Computed values

formula; symmetry; system; method; remark; result
wurtzite AlN; P63mc, hexagonal; (Ga_Al + Ca_Al) complex, charge +1, spin 1, about C1 symmetry, nucleus: Al with 4 N at 1.85 to 1.93 Å, 1.93 Å from the atom with the most spin; HSE; the isotropic part lacks core polarization; "isotropic ²⁷Al HFCC -11.4 MHz; ²⁷Al anisotropic hyperfine constant b (A∥ = a + 2b) 0.47 MHz"
reaction Co(tmeda)* → Co(CH3N(CH2)CH2CH2N(CH3)CH3)* + H* on Co/Si-terminated CoSi2(110); -; tmeda: tetramethylethylenediamine; harmonic transition-state theory on optB88-vdW//rev-vdW-DF2; the same calculation in rev-vdW-DF2 missed its lab check on barriers; "decadic logarithm of the forward rate coefficient in s⁻¹ at 200 °C 2.3; decadic logarithm of the forward rate coefficient in s⁻¹ at 300 °C 4.4; decadic logarithm of the forward rate coefficient in s⁻¹ at 400 °C 5.9; 300 °C reverse rate constant per site at unit coverages, log10(k/s⁻¹) 4.4"
gaseous GeH2(AsH3); -; name: (arsine)dihydridogermanium; binary-encounter-Bethe (BEB) theory on G0W0 levels//ωB97X-D3(BJ); this method missed its lab check; maximum total electron-impact ionization cross section 10.9 Å²
otherwise H-terminated Si(110); -; band of the Si-H stretch of SiH bonded to three Si (2 modes per cell) at the reacting site after the step SiH2Cl2(g) → SiH2Cl* + Cl* (at two bonded surface atoms (bare Si and bare Ge)), in-plane cell area of 1.3 nm²; r2SCAN+rVV10; the product may have lower forms; "average length of the stretching bonds 1.489 Å; bond-projected interatomic force constant in Cartesian coordinates 16.3 eV/Å²"
wurtzite ZnO; P63mc; Cu on Zn's site next to a vacancy of O, net spin 1 μB at charge +2 and 0 μB at charge +1; HSE; such energies were too low in their lab check; "classical (Franck-Condon) emission energy for radiative electron capture at charge +2 0.12 eV; vertical optical transition energy for electron ionization at q = +1 1.80 eV; vertical PL energy, valence band hole captured by the defect at q = +1 0.74 eV; vertical valence-band-to-defect transition energy, initial charge +2 2.43 eV"
ferroelectric Pca2_1 Hf0.5Zr0.5O2(001) film sandwiched between O-terminated RuO2(100) electrodes under short-circuit conditions; -; 8 cation planes thick, ordered alloy, rutile RuO2 strained to fit the film, abrupt single-domain model, polarization counted from cubic fluorite, polarized from bottom to top, with one O moved from the film's outermost layer into the electrode at the top interface, one per 79 Å², neutral cell, planes counted from the interface that the polarization points away from; r2SCAN+rVV10; "not checked against measurements; the film became distorted at an interface"; "defect-induced Δ(E_band − EF) in cation plane 7 -0.24 eV; defect-induced Δ(E_band − EF) in cation plane 8 -0.23 eV"
c-BN; -; V_B defect, net magnetization 2 μB (q = -1), 1 μB (q = -2); HSE; -; "(−/2−) charge transition level above the VBM 2.86 eV; (−/2−) charge transition level below the CBM 2.93 eV"
zinc-blende GaAs; F-43m; Te on As's site next to a vacancy of Ga, charge -1, spin 1/2, about Cs symmetry, nucleus: As with 4 Ga at 2.45 to 2.48 Å, 4.06 Å from the atom with the most spin, mean of 2 alike; HSE; "sensitive to the k-mesh; the isotropic part lacks core polarization; in a test radical the isotropic part was over 25% off the all-electron value"; "A_iso(⁷⁵As) 20.7 MHz; ⁷⁵As anisotropic HFCC (A∥ − A_iso)/2 19.0 MHz"
CO on bare TiO2 anatase (001); -; associative (non-dissociative) adsorption at 0.78 nm⁻²; HSE06-D3//r2SCAN+rVV10; "the real surface's reconstruction is left out; the surface is metastable, as it has a lower form; a bond of the surface opens"; adsorbate binding energy Eb (more negative = stronger binding) -1.63 eV
Cu; Fm-3m, cubic; adsorbed B* on the (111) facet, unreconstructed vicinal (557) surface, close-packed A-type steps (square microfacet), terrace width 12.4 Å, one B per 7.6 Å of step edge, adsorbed mid-terrace and bonded to 4 terrace Cu; GGA-PBEsol; -; "height relative to the unrelaxed terrace 1.03 Å; nearest B–Cu separation 1.86 Å"
amorphous In-Zn mixed oxide with a molar In-to-Zn ratio of 1:1; -; "In atom (bonded to 5 O; 3.03 Å from the defect) at an O vacancy holding two H (charge +2; as one H on metal and a hydroxyl; the missing O was bonded to 3 In; nearest metals In at 1.9 Å, In at 2.3 Å, In at 2.7 Å, Zn at 3.3 Å and Zn at 3.4 Å)"; LAK on r2SCAN geometries; "such values missed their lab check, which had only other elements; a learned potential made the glass; includes a lasting rearrangement of the glass"; ¹¹⁵In quadrupolar coupling constant C_Q -347 MHz
clean Ru(0001) surface; -; band of the torsion of CH3 bonded to N (6 modes per cell) at the reacting site after the step Ti(NMe2)4 → Ti(NMe2)3* + NMe2*, in-plane cell area of 1.0 nm²; r2SCAN+rVV10; "such values missed their lab check in r2SCAN+rVV10; the product may have lower forms"; "intensity-weighted mean harmonic frequency 323 cm^-1; harmonic wavenumber after deuteration (H → D) 285 cm^-1"
wurtzite GaN; P63mc; Mg on Ga's site next to Mn on Ga's site, charge -1, Cs symmetry, local vibrational mode: the highest of 4, mainly a stretch of N-Mg, in a phonon gap; PBEsol at r2SCAN's lattice; its lab check passed, but had no case like this; wave number within the harmonic approximation 479 cm^-1
rock-salt MgO; -; (B_Mg + B_Mg) complex, charge +2, atom: Mg with 6 O at 2.00 to 2.19 Å and 1 B at 2.41 Å, 2.4 Å from the defect; r2SCAN ΔSCF; "such values missed their lab check, which had only other elements; the frozen core may make Mg's shifts 10 to 20% too large"; "Mg 2p binding energy shift with respect to the pristine bulk 0.93 eV; initial-state contribution to the Mg 2p core-level shift relative to the perfect crystal 0.95 eV; ΔEB(Mg 2p) due to final-state effects (vs. the pristine host) -0.02 eV"
HfC; Fm-3m; Sn migration by the vacancy mechanism, on Hf's site, paired with a vacancy of Hf, rich limits set by the pure elements or spontaneous vacancies, ignoring other compounds; optB86b-vdW on r2SCAN geometries; "the same calculation in r2SCAN missed its lab check; a lower resting form isn't counted; a lower path may be missing; diffusion in real samples may be far faster"; "Hf-rich activation energy for diffusion via equilibrium vacancies 12.25 eV; C-rich activation energy for diffusion via equilibrium vacancies 10.83 eV"
amorphous In-Ga-Zn oxide (In:Ga:Zn = 1:4:1); -; "O atom (bonded to 3 Ga; 3.78 Å from the defect) at an O vacancy holding one H (charge -1; as H on metal; the missing O was bonded to 1 In and 2 Ga; nearest metals Ga at 1.8 Å, Ga at 2.0 Å, In at 2.5 Å, Zn at 3.3 Å and Ga at 3.4 Å)"; LAK on r2SCAN geometries; "such values missed their lab check; a learned potential made the glass; it may ionize in a larger cell; metals trap two of the electrons, and in HSE06 such forms are almost never as stable as charge +1"; C_Q (e²qQ/h) of ¹⁷O 4.68 MHz
gas-phase dissociative ionization e⁻ + Zr(OMe)3(OSiMe3) → Zr(OMe)2(OSiMe3) + OCH3⁺ (rearranged) + 2 e⁻; -; -; r2SCAN-D4//ωB97X-D3(BJ); not checked against measurements; thermodynamic threshold energy at 0 K 12.09 eV
RuSi; Pm-3m, cubic; molybdenum diffusion by exchange with a vacancy, Ru sublattice, paired with V_Ru, rich limits at the elemental references or the onset of spontaneous vacancy formation, other compounds not considered; RPBE on r2SCAN geometries; "the same calculation in r2SCAN missed its lab check; may not be converged with the cell's size; an upper bound; diffusion in real samples may be far faster"; "Ru-rich activation energy for diffusion via equilibrium vacancies 4.44 eV; Si-rich activation energy for diffusion via equilibrium vacancies 3.97 eV"
amorphous InGaZnO_x (In/Ga/Zn molar ratio 1/3/6); -; "O atom (bonded to 2 Ga and 1 Zn; 3.24 Å from the defect) at an O vacancy holding one H (charge +1; as H on metal; the missing O was bonded to 1 Ga and 3 Zn; nearest metals Zn at 1.6 Å, Ga at 2.3 Å, Zn at 2.5 Å, Ga at 3.0 Å and Zn at 3.2 Å)"; r²SCAN; "not checked against measurements; a learned potential made the glass; without the cell's charged background, about 0.2 eV higher per unit of positive charge; with the core hole its sign may differ"; "O 1s XPS binding energy shift (initial-state approximation) referenced to the mean of all O sites in the defect-free film 0.08 eV; initial-state O 1s core-level binding energy shift relative to the same atom in the defect-free structure 0.22 eV"
gaseous SeH(OSiMe3); -; name: hydrido(trimethylsiloxo)selenium; binary-encounter-Bethe (BEB) theory on G0W0 levels//ωB97X-D3(BJ); not checked against measurements; "total ionization cross section at an incident electron energy of 10 eV 0.221 Å²; total ionization cross section at an incident electron energy of 12 eV 0.913 Å²; total ionization cross section at an incident electron energy of 15 eV 2.84 Å²; total ionization cross section at an incident electron energy of 20 eV 7.39 Å²; total ionization cross section at an incident electron energy of 30 eV 13.6 Å²; total ionization cross section at an incident electron energy of 50 eV 18.3 Å²"
hydroxyl-terminated hexagonal La2O3(0001) with a surface OH density of 10.0 nm⁻²; -; "C atom (in C4H10Al; bonded to 3 H and C; one of 2 alike) of the adsorbed product of the step O-H* + AlEt3 → O-AlEt2* + C2H6, adsorbate coverage of 0.83 per nm²"; HSE06 ΔSCF on r2SCAN+rVV10 geometries; "not checked against measurements; one of several forms of this termination; the surface is metastable, as it has a lower form; the product may have lower forms; a little less sure, as it converged slowly"; C 1s binding energy shift relative to C bonded to 3 H and C in gas-phase AlEt3 -1.54 eV
polar Pca2₁ HfO2 with cation-site fractions of 6.25% Ca and 12.5% Nb; -; unstressed, one Hf26Nb4Ca2O64 special quasi-random structure, single-domain, long axis labelled 1, positive 3 along the polarization relative to the fluorite parent phase; r2SCAN+rVV10; "not checked against measurements; linear only in small strains"; "elastic modulus C44 82 GPa; elastic modulus C55 82 GPa; elastic modulus C66 125 GPa"
Ru substitution for Al at the coincidence-lattice interface between RuAl(110) and O-terminated α-quartz SiO2(0001); -; interface area per antisite atom 1.26 nm², commensurate at 10:6 surface cells, 0° twist, SiO2 strains 1.1% / -1%; GGA-PBEsol; "not checked against measurements; an idealized interface, with no sites tried inside the SiO2; the partner has distorted; the interface was relaxed in a higher electronic state"; segregation energy at the most stable site, relative to a substitutional site in bulk RuAl (negative = favorable segregation) -0.22 eV
H interstitial in amorphous In-Si-O (In:Si = 14:1); -; charge state -1, H bonded to two In atoms (1.92 and 1.95 Å), closest O 2.42 Å away from H; r²SCAN; "a learned potential made the glass; this method's wavenumbers just missed their lab check"; "wavenumber of the stiffest harmonic H mode 1284 cm^-1; net atomic charge of H from Bader analysis -0.45 e"
gaseous NiCl2(thf); -; name: dichloro(tetrahydrofuran)nickel; G0W0@ωB97X-D3(BJ)//ωB97X-D3(BJ); not checked against measurements; "EB of occupied level 31 (numbered from the HOMO, degenerate levels grouped) 16.1 eV; EB of occupied level 32 (numbered from the HOMO, degenerate levels grouped) 18.1 eV; EB of occupied level 33 (numbered from the HOMO, degenerate levels grouped) 18.1 eV; EB of occupied level 34 (numbered from the HOMO, degenerate levels grouped) 18.3 eV; EB of occupied level 35 (numbered from the HOMO, degenerate levels grouped) 20.8 eV; EB of occupied level 36 (numbered from the HOMO, degenerate levels grouped) 20.8 eV"
zinc-blende CdTe; F-43m; Sb on Cd's site, with the pure elements as reservoirs; rev-vdW-DF2 with HSE06 band edges; not checked against measurements; "energy of defect formation with the Fermi level at the gap centre 1.65 eV; stable charge state q at midgap EF 1 e"
amorphous In-Zn mixed oxide with a molar In-to-Zn ratio of 5:1; -; "O atom (bonded to 3 In; 3.33 Å from the defect) at interstitial H (charge -1; as H on metal; nearest metals In at 1.9 Å, In at 2.0 Å, In at 2.8 Å, Zn at 3.0 Å and In at 3.2 Å)"; r²SCAN; "not checked against measurements; a learned potential made the glass; usually not the lowest form at this charge; includes a lasting rearrangement of the glass; without the cell's charged background, about 0.2 eV higher per unit of positive charge; with the core hole its sign may differ"; "O 1s XPS binding energy shift (initial-state approximation) referenced to the mean of all O sites in the defect-free film -0.87 eV; initial-state O 1s core-level binding energy shift relative to the same atom in the defect-free structure -0.12 eV"
rhombohedral LaAlO3; -; manganese hopping between interstitial positions, path: the lowest for long-range travel, charge +2; GGA-PBEsol; not checked against measurements; diffusion barrier 2.24 eV
W2C; P-31m; Re migration by the vacancy mechanism, on W's site, paired with a vacancy of W; optB86b-vdW on r2SCAN geometries; the same calculation in r2SCAN missed its lab check; extrinsic diffusion activation energy (fixed vacancy concentration) 2.45 eV
elementary step Mo((CH3)3CN)2(N(CH3)2)2(ads) → Mo(CH3C(CH2)(CH3)N)((CH3)3CN)(N(CH3)2)2(ads) + H(ads) on CO-precovered Mo(110) (9.1 CO nm⁻²); -; in-plane cell area 1.75 nm²; rev-vdW-DF2; "this method missed its lab check on clean surfaces' barriers; the barrier may be far too high, as the path may not begin at the reactant's lowest pose; it binds differently on the clean surface"; ΔETS relative to the clean surface (gas-phase reference for both) 4.33 eV
amorphous In-Ga mixed oxide with a molar In-to-Ga ratio of 1:2; -; "O atom (bonded to 2 In and 1 Ga; 2.79 Å from the defect) at an O vacancy holding two H (charge 0; as two H on metals; the missing O was bonded to 1 In and 2 Ga; nearest metals Ga at 2.0 Å, Ga at 2.2 Å, In at 2.3 Å, Ga at 2.8 Å and Ga at 3.5 Å)"; LAK on r2SCAN geometries; "such values missed their lab check; a learned potential made the glass"; C_Q (e²qQ/h) of ¹⁷O 4.29 MHz
TaN; P-62m; Zn migration by the interstitial mechanism; PBEsol on r2SCAN geometries; "not checked against measurements; may not be converged with the cell's size"; solution energy at the highest saddle point, relative to bulk Zn 10.20 eV